Computed values

With r²SCAN, we obtain for a Ga atom (bonded to 4 O; 3.65 Å from the defect) at interstitial H (charge +1; as a hydroxyl; nearest metals Zn at 2.5 Å, Zn at 2.6 Å, Zn at 2.6 Å, Zn at 2.9 Å and Zn at 3.0 Å) in amorphous In-Ga-Zn oxide (In:Ga:Zn = 1:1:2) (remark: not checked against measurements; a learned potential made the glass; includes a lasting rearrangement of the glass; without the cell's charged background, about 0.2 eV higher per unit of positive charge; with the core hole its sign may differ) an initial-state Ga 1s core-level binding energy shift relative to the Ga average in the defect-free film of -0.08 eV and an initial-state gallium 1s core-electron binding energy minus that of the same atom without the defect of -0.06 eV.

Calculations on the gas-phase reaction W((CH3)3CN)2(N(CH3)2)2 → W(CH3C(CH3)N)((CH3)3CN)(N(CH3)2)2 + CH3 with RPBE//PBE0-D3(BJ) (remark: not checked against measurements) yield an enthalpy of reaction at 298 K of 231.9 kJ/mol.

Calculations on Mg in place of one Mo atom in the top plane of the stepped Mo(321) surface with BEEF-vdW on rescaled rev-vdW-DF2 geometries (remark: the same calculation in rev-vdW-DF2 missed its lab check on pure metals) yield an E_f(Mg_Mo) with respect to solid Mg and Mo of -0.74 eV and a seg. energy (ref. like site at depth 4.0 Å, negative favors this site) of -1.52 eV.

With r²SCAN-D4//ωB97X-D3(BJ), we obtain for gaseous Hf(NMe2)⁺ (singlet, cation of: (dimethylamido)hafnium) an electronic energy difference (triplet minus singlet) of 0.22 eV.

Calculations on the second transition state in the aqueous cleavage of the Ge-N bond of Ge(OH)3-NHGe(OH)3 (a cluster model of the oxidised surface of a nitride of Ge) by H3PO4 (3 further explicit waters, etchant at 1 mol/L, associative path; at this point: Ge-N breaks) with ωB97M-V/SMD//B3LYP-D4 yield a Wiberg bond index (WBI) for the Ge-N bond to the departing group of 0.11, an IAO-derived charge of the germanium center of 1.77 e and an IAO atomic charge on the departing N atom of -0.96 e.

With PBEsol (partly with r²SCAN force constants) + T-matrix and Boltzmann transport, we obtain for a vacancy on P's site in zinc-blende AlP [F-43m] (charge +3, no free-carrier scattering) (remark: the same calculation in r2SCAN missed its lab check on dopants that give free carriers; the defect's scattering is probably a little low; a lower structure may have been missed; this charge state may not be the stable one) a lattice thermal conductivity κ_L (300 K, 1e17 defects/cm³) of 82.4 W m⁻¹ K⁻¹, a κ_ph (T = 300 K, n_def = 1 × 10¹⁸ cm⁻³) of 80.1 W m⁻¹ K⁻¹, a lattice heat conductivity for 1 × 10¹⁹ defects per cubic centimeter at 300 K of 64.7 W m⁻¹ K⁻¹, a lattice heat conductivity for 1 × 10²⁰ defects per cubic centimetre at 300 K of 31.3 W m⁻¹ K⁻¹ and a κ_L at 300 K with 1 × 10²¹ defects/cm³ of 10.4 W m⁻¹ K⁻¹.

With PBE0-D3(BJ)/SMD//B3LYP-D4, we obtain for the aqueous cleavage of the Si-Si bond of SiH2(OH)-Si(SiH3)(GeH3)2 (a cluster model of SiGe) by water (3 further explicit waters, in pure water, an alternative to the lowest path found, associative path) (remark: this method missed its lab check) a Gibbs free energy barrier at 25 °C (largest rise from the reactants or any preceding minimum) of 82.2 kJ/mol.

With LC-ωPBE-D3(BJ)/SMD//B3LYP-D4, we obtain for the aqueous reaction NH3 + SiBr(SiH3)3 → HBr + Si(NH2)(SiH3)3 (undissociated molecules at 1 mol/L in pure water, no explicit solvent) (remark: checked against only a few measurements) a reaction Gibbs energy Δ_rG at 25 °C of 60.4 kJ/mol.

Calculations on the Σ41 (443)[1-10] symmetric tilt grain boundary in CsCl-type NiAl with r²SCAN + Landauer transport (remark: this method missed its lab check on pure metals' clean boundaries) yield a resistance-area product of 0.756 fΩ m², a mean electron reflection probability of 44.8 % and a Landauer G/A of 0.5926 ×10¹⁵ S/m².

With r²SCAN+rVV10 with HSE06 band edges, we obtain for a Mg interstitial defect (Mg_{i}) in ordered In0.75Al0.25As [P-43m] (alloy with ordered site occupancies) (remark: a further charge may be stable; a lower state may be missing) a highest stable charge state of 2 e and a lowest value of q among the stable charge states of 0.00 e.

With PBE0-D3(BJ)/SMD//B3LYP-D4, we obtain for the aqueous cleavage of the Ti-N bond of Ti(OOH)(OH)2-NHTi(OH)3 (a cluster model of titanium nitride in peroxide) by HF (3 additional explicit water molecules, 1 M etchant, pathway in which the metal first binds the incoming group) (remark: this method missed its lab check; the metal has fewer neighbors than in many solids, so may react far more easily than its film; the metal may hold too few waters; ωB97M-V's barriers on metals are below measured ones; forms with a further bridge, which can be much lower, were left out) a Gibbs free energy barrier at 25 °C (largest rise from the reactants or any preceding minimum) of 33.2 kJ/mol and a log10 of the per-bond transition state theory rate in s⁻¹ at 25 °C in 1 M etchant of 7.0.

Calculations on the K + Tc system (two neutral atoms in free space) (lowest electronic state found, relative to the separated-atom limit) with scalar-relativistic r²SCAN (remark: not checked against measurements; r2SCAN's free Tc atom has a configuration that isn't the lowest in CCSD(T)) yield a potential energy of interaction with the atoms 1.5 Å apart of 14.50 eV, a potential energy of interaction with the atoms 1.6 Å apart of 9.309 eV, a potential energy of interaction with the atoms 1.8 Å apart of 3.985 eV, a potential energy of interaction with the atoms 2 Å apart of 1.948 eV, a potential energy of interaction with the atoms 2.2 Å apart of 0.772 eV and a potential energy of interaction with the atoms 2.4 Å apart of 0.079 eV.

With r²SCAN+rVV10, we obtain for the reaction GeH4(g) → GeH3* + H* (dissociative adsorption) at facing atoms of two dimer rows (bare Si and bare Si) on 2×1 reconstruction of the clean Si(001) surface (lateral cell area of 2.36 nm²) (remark: a state with two lone dangling bonds may have a lower, spin-polarized form) a zero-point energy correction to the reaction energy from the separated reactants to the product of 0.05 eV.

Calculations on the reaction C2H2* → 2 CH* on Si-terminated tetragonal MoSi2(112) precovered with 7.3 Si per nm² (1.24 nm² cell) with harmonic transition-state theory on rev-vdW-DF2 (remark: this method missed its lab check on clean surfaces' barriers; the barrier may be too high, as the path starts above the reactants' lowest state; the surface itself rearranges; counts from the reactant's rearranged layer; the top may be too high, as its layer is in a higher form than the reactant's; the search may have missed a lower arrangement of the layer) yield a log10 of the reverse rate constant in s⁻¹ at 300 °C, per site at unit coverages of -0.5 and a base-10 logarithm of the reactive sticking coefficient at 300 °C of 0.0.

Calculations on the reaction HfCp2Me2 → Hf(C5H5)2Me* + Me* (HfCp2Me2 = bis(cyclopentadienyl)dimethylhafnium) on clean W(110) surface (slab cell with a surface area of 1.13 nm²) with RPBE//r²SCAN+rVV10 (remark: r2SCAN+rVV10 missed its lab check on barriers) yield an energy of the transition state with respect to the separated reactants of 0.68 eV.

Calculations on tetragonal P42/nmc Hf0.5Zr0.5O2 with Co substituting 9.38% of the cation sites and charge-compensating vacancies on 4.69% of the O sites (fully relaxed Zr15Hf14Co3O61 supercell, one special quasi-random structure) with r²SCAN+rVV10 (remark: not checked against measurements; the tetragonal cell is distorted, and is tetragonal only on average) yield a B_H of 179 GPa and a polycrystalline shear modulus in the Hill approximation of 71 GPa.